First-principles data

Sn2MoWO8 (Pmm2), 2 + 2 superlattice by DFT (r2SCAN) -> atomic volume 12 Å³/atom
YScN2 (P4/mmm), 1 + 1 superlattice by DFT (PBEsol) -> atomic volume 13 Å³/atom
Ru2Al3 (I4/mmm) by BEEF-vdW -> atomic volume 14 Å³/atom
CeAuSi (P63mc) by DFT (r2SCAN) (remark: doubtful: it includes the strain energy of another functional's geometry) -> ΔEf -0.8 eV/atom
Ag2AlGaS4 (I-4), 1 + 1 superlattice by DFT (r2SCAN) -> me* 0.22 m_e
MnCu4ZnGa2 (P4/mmm) by MACE-MPA-0 (machine-learned potential) -> Hill-averaged shear modulus GH 29.16 GPa, Young's modulus E in the Hill approximation 80.23 GPa, elastic stiffness coefficient c11 151.1 GPa, elastic stiffness coefficient c12 70.40 GPa, elastic stiffness coefficient c13 104.2 GPa, elastic stiffness coefficient c33 109.6 GPa
GaTeSiAs, ultrathin sheet, two layers, parallel, Te over Si by GLLB-SC -> calculated minimum direct band gap 1.589 eV
LaZnAlGaGe (P4mm), 2 + 2 superlattice by DFT (PBEsol) -> ΔEf -0.5 eV/atom
PdTeSe (P-3m1), 4 + 4 superlattice by rVV10 -> atomic volume 24 Å³/atom
CaAsH (R3m) by SCAN+rVV10 -> reciprocal of the direction-averaged inverse hole effective mass 0.271 m_e
NbS2H (R3m) by HSE06+D3(BJ) -> K0 73 GPa
ScZr3P2 (I4mm) by hybrid DFT (HSE06) -> calculated energy gap 0.0 eV